DFT results

Task: estimate the HSE06 on r²SCAN geometries result for an In atom (with a share of the trapped electrons; neighbours O at 2.11, 2.15 and 2.17 Å; nearest metal Ga at 2.61 Å; 3.44 Å from the defect) at an O vacancy holding one H (charge -1; as H on metal; the missing O was bonded to 2 Ga and 1 Zn; nearest metals Ga at 1.7 Å, Ga at 1.8 Å, Zn at 3.1 Å, Zn at 3.3 Å and In at 3.4 Å) in amorphous InGaZnO4 with a low mass density of 5.24 g cm⁻³ (remark: such values missed their lab check, which had only other elements; a learned potential made the glass; metals trap two of the electrons, and in HSE06 such forms are almost never as stable as charge +1; the sign means little, as η is near 1).
Answer: quadrupole coupling C_Q of ¹¹⁵In 276 MHz and field-gradient asymmetry η 0.88